Calculated properties

Crystal  Space group  System  Theory  Remark  Result
IGZO  No. 10  hydrogen-vacancy pair (H_i–V_Zn), Ga and Zn ordered in rows, charge -1, atom: Ga with 5 O at 1.87 to 2.02 Å, 3.1 Å from the defect  r²SCAN  -  ground-state partial charge on gallium from Bader analysis 1.93 e; change in Ga Bader charge relative to the perfect crystal 0.00 e
silicon  No. 227  (100) cleavage through a layer of substitutional Ge on Si sites, 1.69 Ge atoms/nm² (1 per 4 primitive surface cells), charge-neutral supercell, cleaved between atomic layers 1.36 Å apart  r²SCAN  not checked against measurements  segregation energy per Ge atom from the bulk to the relaxed fracture surface (negative for an embrittler) -0.36 eV; relative change in relaxed cleavage energy compared with the pristine crystal -3.3 %; relaxed W_sep (total for the two surfaces) 2.83 J/m^2
unimolecular decomposition of BF2(OH2)(g) to BF(OH2)(g) and F(g)  -  -  PBE0-D3(BJ)//ωB97X-D3(BJ)  not checked against measurements; a ligand is only loosely held, with no true bond  bond dissociation energy at 0 K 5.24 eV
(2×4) mixed-dimer phase of the bare InP(001) surface  -  reaction Ga(C2H5)3(g) → Ga(C2H5)2* + C2H5* (dissociative adsorption; Ga(C2H5)2 goes to the P atom and C2H5 to the In atom) at the two atoms of one dimer (bare In and bare P), lateral cell area of 2.77 nm²  transition-state theory on r2SCAN+rVV10  this method missed its lab check on barriers; a lower path may exist  log10 of the surface reaction rate constant in s⁻¹, starting from the adsorbed state, at 400 °C 9.2; log10 of the surface reaction rate constant in s⁻¹, starting from the adsorbed state, at 550 °C 9.9; log10 of the surface reaction rate constant in s⁻¹, starting from the adsorbed state, at 700 °C 10.4
gaseous TiF4(OMe2)  -  name: (dimethyl ether)tetrafluorotitanium  ωB97M-V without VV10//ωB97X-D3(BJ)  -  permanent electric dipole moment 4.89 D
free pair of neutral boron and tin atoms  -  state: lowest found, energy reference: free atoms  scalar-relativistic r2SCAN  not checked against measurements  interatomic potential at 0.9 Å 72.01 eV; interatomic potential at 1 Å 46.62 eV; interatomic potential at 1.1 Å 30.49 eV; interatomic potential at 1.2 Å 19.75 eV; interatomic potential at 1.3 Å 12.37 eV; interatomic potential at 1.4 Å 7.243 eV
one Sb atom on free-standing monolayer h-BN with a four-atom hole (one N and its three neighbours)  -  where it lands  r2SCAN+rVV10  this method missed its lab check  atom-to-midplane distance of the sheet 0.63 Å
bare Cu(111)  -  RuO4 adsorbed on a full inhibitor layer of ethanol (bound by EtOH → C2H5O* + ½ H2; 4.7 per nm²), 1.48 nm² cell, gas at 10 Pa  transition-state theory on rev-vdW-DF2//r2SCAN+rVV10  not checked against measurements; the inhibitors move aside, over an unknown barrier; with estimated vibrations  log10 of the fractional coverage of physisorbed or chemisorbed intact molecules in equilibrium with the gas at 250 °C, not counting reactions 0.0
free pair of neutral iron and platinum atoms  -  lowest electronic state obtained, classical binary collision, repulsive part of the potential only, energy in the centre-of-mass frame  scalar-relativistic PBE0  not checked against measurements  momentum-transport cross section for collisions at 100 eV 4.15 Å²; momentum-transport cross section for collisions at 300 eV 2.71 Å²; momentum-transport cross section for collisions at 1000 eV 1.58 Å²; momentum-transport cross section for collisions at 3000 eV 0.884 Å²
amorphous indium gallium zinc oxide with an atomic ratio of In:Ga:Zn = 3:2:1  -  O atom (neighbours Ga at 1.84 Å (which has 4 O), Ga at 2.10 Å (5 O), In at 2.26 Å (5 O), In at 2.43 Å (6 O); 3.83 Å from the defect) at an O vacancy holding one H (charge +1; as H on metal; the missing O was bonded to 2 In and 1 Zn; nearest metals In at 1.9 Å, Zn at 2.3 Å, In at 2.6 Å, Ga at 2.9 Å and Ga at 3.3 Å)  LAK on r2SCAN geometries  such values missed their lab check; a learned potential made the glass; includes a lasting rearrangement of the glass  ¹⁷O C_Q 1.48 MHz; EFG tensor asymmetry 0.50
bixbyite indium(III) oxide  No. 206  copper substituting for indium (Cu_In), charge -1, spin 1/2, on the In site with 6 O at a mean 2.19 Å, about C2 symmetry, nucleus: Cu with 4 O at 1.99 to 2.17 Å, part of the defect and with the most spin  r2SCAN on HSE06 geometries  not checked against measurements  nuclear quadrupole coupling constant e²qQ/h of ⁶³Cu 91.5 MHz
the aqueous cleavage of the B-O bond of B(OH)2-OSi(OH)3 (a cluster model of borosilicate glass) by HF with H3PO4  -  3 further explicit waters, etchant at 1 mol/L, its parts already together, associative path  ωB97M-V/C-PCM//B3LYP-D4  this method missed its lab check  largest free energy barrier at 25 °C measured from the reactants or any preceding minimum 56.9 kJ/mol; log10 of the pseudo-first-order Eyring rate constant per bond in s⁻¹ at 25 °C and 1 mol/L preassociated etchant 2.8
amorphous SiO2 with 4.1 OH/nm²  -  reaction O-H* + Ru(acac)3 → O-Ru(acac)2* + Hacac (Ru(acac)3 = tris(acetylacetonato)ruthenium) at a full inhibitor layer of acetic acid (bound by AcOH + OH* → C2H3O2* + H2O; 3.4 per nm²), slab cell with a surface area of 1.45 nm²  HSE06-D3(BJ)//r2SCAN+rVV10  not checked against measurements; one patch of a glass that a learned potential made; the slab has a lower form  energy of the adsorbed products relative to the separated reactants 0.76 eV; E(separated products) − E(separated reactants) 0.96 eV
Si replacing Al in amorphous Al2O3 between ruthenium (0001) electrodes  -  distance to the outermost electrode plane 2.4 Å, interface 1, neighbours: 3 O, 2 Ru, sheet density 10.5×10¹³ cm⁻²  HSE  one site in one model; run without spin; only its sign was checked against measurements  electron Schottky barrier shift (positive if the effective work function rises) -0.28 eV
dissociation of adsorbed Al(CH3)3 into adsorbed Al(CH3)2 and CH3 on mixed Al/Sc-terminated Al3Sc(111) precovered with 16.4 aluminum atoms per nm²  -  lateral cell area: 1.16 nm²  harmonic transition-state theory on r2SCAN+rVV10//rev-vdW-DF2  the same calculation in rev-vdW-DF2 missed its lab check on clean surfaces' barriers; the surface itself rearranges; the layer rearranges into a lower form than its reference; an adsorbed state may be short-lived; only an estimate, as no saddle converged  log10 of the reverse rate constant in s⁻¹ at 300 °C, per site at unit coverages 10.6
the intermediate in the aqueous cleavage of the Ga-N bond of Ga(OH)2(H2O)-NHGa(OH)2(H2O) (a cluster model of GaN) by F⁻  -  3 further explicit waters, etchant at 1 mol/L, a path on which the metal first binds the new group; at this point: with the bond whole and a new group other than water on the metal  B3LYP-D4/C-PCM  -  Ga-N bond distance (bond to the leaving group) 1.947 Å; new Ga–F bond length 1.837 Å; angle between the newly formed bond and the leaving-group bond 108 degrees
anosovite-type tantalum(V) nitride  -  interstitial silicon atom (Si_i)  r2SCAN with HSE06 band edges + a hydrogenic model with r2SCAN's band mass  a lower state may be missing  (+/2+) thermodynamic transition level above the valence band edge 2.26 eV; (+/2+) thermodynamic transition level below the conduction band edge 0.01 eV; (0/+) thermodynamic transition level above the valence band edge 2.27 eV; (0/+) thermodynamic transition level below the conduction band edge 0.00 eV
AlHCl(ads) → AlCl(ads) + H(ads) on NiAl(110) with mixed Al/Ni termination  -  -  harmonic transition-state theory on r2SCAN+rVV10//rev-vdW-DF2  the same calculation in rev-vdW-DF2 missed its lab check on barriers  log10 kf(200 °C) in s⁻¹ 12.8; log10 kf(300 °C) in s⁻¹ 12.9; log10 kf(400 °C) in s⁻¹ 12.9; log10 of the reverse rate constant in s⁻¹ at 300 °C, per site at unit coverages 11.0
gaseous SeCl(NHMe)  -  name: chloro(methylamido)selenium  ωB97X-D3(BJ)  -  ZPE 1.542 eV; lowest normal-mode frequency (harmonic) 113 cm⁻¹; highest harmonic vibrational frequency 3602 cm⁻¹
amorphous In-Zn mixed oxide with a molar In-to-Zn ratio of 1:3  -  O atom (bonded to 2 In and 2 Zn; 2.86 Å from the defect) at an O vacancy (charge 0; the missing O was bonded to 2 In and 1 Zn; nearest metals Zn at 1.6 Å, In at 1.9 Å, In at 2.3 Å, Zn at 2.7 Å and Zn at 3.1 Å)  r²SCAN  such values missed their lab check; a learned potential made the glass; it may ionize in a larger cell  ¹⁷O C_Q 1.15 MHz; EFG tensor asymmetry 0.89
slab model of the monoclinic HfO2 (-101) surface (P21/c, free-standing, 8 cation layers)  -  each surface carrying 4 added H2O per 35 Å²  r2SCAN+rVV10  not checked against measurements; some molecules are loosely bound and turn easily; sensitive to the arrangement of H  magnitude of the vacuum potential step across the slab 0.01 eV; Δ(E_vac − E_VBM) relative to the bare film (bulk VBM, mean of the two faces) -0.94 eV
3-cation-layer free-standing (10-10) slab of hexagonal wurtzite ZnO (P63mc)  -  zero adsorbate coverage  r2SCAN+rVV10  this method missed its lab check  percentage change from bulk in the separation of cation layers 1 and 2 (labelled from the surface inwards, mean of upper and lower faces) -4.0 %
(OH + H)/GaAs(110) at full coverage (one OH atop each surface Ga, one H atop each surface As)  -  band of the As-H stretch of AsH bonded to three Ga (6 modes per cell), A_cell = 1.4 nm²  rev-vdW-DF2  not checked against measurements  IR intensity per cell with the field normal to the surface 13 km/mol
gaseous HfF3(NH3)  -  name: amminetrifluorohafnium  ωB97M-V//ωB97X-D3(BJ)  -  cation relaxation energy (E_relaxed − E_neutral geometry) -1.13 eV; energy of the relaxed anion relative to the anion at the neutral geometry -0.15 eV
corundum (aluminum oxide)  -  nitrogen-nitrogen pair (N_O–N_O), charge -1, spin 1/2, about C1 symmetry, nucleus: Al with 5 O at 1.87 to 2.01 Å and 1 N at 1.98 Å, 1.98 Å from the atom with the most spin  r2SCAN on HSE06 geometries  the sign means little, as η is near 1  quadrupole coupling constant CQ(²⁷Al) -3.65 MHz
B31 nickel monosilicide  -  vacancy-arsenic pair (V_Si–As_Si), in the energetically most favorable arrangement on its migration route  GGA-PBEsol  not checked against measurements  trace of the relaxation volume tensor -1.4 Å3
clean GaN(0001) surface with gallium adatoms in a (2×2) arrangement  -  reaction PH3(g) → PH2* + H* (dissociative adsorption; PH2 goes to the Ga rest atom and H to the Ga adatom) at an adatom and the nearest rest atom (bare Ga and bare Ga), lateral cell area of 1.05 nm²  r2SCAN+rVV10  -  length of the newly formed P-Ga bond in the product 2.35 Å; length of the newly formed H-Ga bond in the product 1.82 Å
PtSi  Pnma  jump of one host Si atom into a neighboring Si vacancy, 3.56 Å jump with fractional vector 0.14, -0.5, -0.5  PBEsol + a wind-force scattering model  the same calculation in r2SCAN missed its lab check; the crystal distorts easily, so it may depend on the cell; its sign is often wrong in transition metals  electromigration wind-force coefficient K, Z*_wind × ρ, with j parallel to the jump vector (negative = force in the direction of electron flow) -53 μΩ cm; electron-wind force coefficient K, Z_wind × ρ, b-axis current (minus sign means driven along the electron flow) -151 μΩ cm; electron-wind coefficient K = Z*_wind ρ for current along c (negative for a push along the electron flow) -20 μΩ cm
B2 RuAl  Pm-3m  Zr on Al's site  GGA-PBEsol  not checked against measurements  change in defect formation energy at -1.5% volumetric strain under hydrostatic deformation 166 meV; change in defect formation energy at +1.5% volumetric strain under hydrostatic deformation -159 meV; formation energy relative to the unstrained crystal at -2% biaxial strain in the (001) plane 255 meV; formation energy relative to the unstrained crystal at +2% biaxial strain in the (001) plane -200 meV; change in defect formation energy at -1% strain under uniaxial stress along [100] 41 meV; change in defect formation energy at +1% strain under uniaxial stress along [100] -36 meV
otherwise bare Si(001)-(2×1)  -  reaction F* + H* → HF(g) (recombinative desorption) at neighbouring atoms of two dimers in one row (Ge-F and Ge-H), lateral cell area of 2.36 nm²  transition-state theory on HSE06-D3(BJ)//r2SCAN+rVV10  r2SCAN+rVV10 missed its lab check on barriers; a state with two lone dangling bonds may have a lower, spin-polarized form  log10 of the rate coefficient for crossing the barrier, in s⁻¹, at 400 °C 1.4; log10 of the rate coefficient for crossing the barrier, in s⁻¹, at 600 °C 4.1; log10 of the rate coefficient for crossing the barrier, in s⁻¹, at 800 °C 5.8; log10 of the rate coefficient for crossing the barrier, in s⁻¹, at 1000 °C 7.0
polar orthorhombic (Pca21) ZrO2 with 12.5% Ce on the cation sites, the dopants clustered on neighbouring sites  -  zero stress, Zr28Ce4O64 supercell, homogeneous polarization switching via the tetragonal phase  LDA  the same calculation in r2SCAN+rVV10 missed its lab check; real films switch at far lower fields  intrinsic coercive field from the maximum slope of the switching path, forward 7.2 MV/cm; homogeneous-switching coercive field from the path's steepest slope, backward 7.2 MV/cm
pyridine adsorbed on TiN(111), with a full layer of O in the places of the next N, and H on one O in three  -  coverage 1.08 per nm², intact  r2SCAN+rVV10  not checked against measurements; an idealized termination  Ead (negative values indicate attraction to the surface) -0.82 eV